DFT results

O* on Pd_ML/Ru(0001) after O$_2$ exposure (1000 L, T = 550 K) by the mean of r2SCAN and BEEF-vdW -> E$_{ads}$ of the last O atoms -0.765 eV, average adsorption energy E$_{ads}$ per oxygen adatom -0.759 eV
a (21-30) grain boundary in Ru with O in hole 1 and O in hole 2 and O for its tight atom by PET-MAD (a learned potential) -> ΔE$_{seg}$ per defect -1.28 eV, grain boundary energy (GBE) -0.502 J/m², excess volume per unit area 0.776 Å
Σ13(320) GB in Mo containing an interstitial B impurity in cavity 1 by PET-MAD (a learned potential) -> ΔE$_{seg}$ per defect -2.75 eV, grain boundary energy (GBE) 0.457 J/m², excess volume per unit area 0.281 Å
O/Ru(0001) after exposure to 300 L of O$_2$ at 600 K by the mean of r2SCAN and BEEF-vdW -> E$_{ads}$ of the last O atoms -1.43 eV, average adsorption energy E$_{ads}$ per oxygen adatom -2.30 eV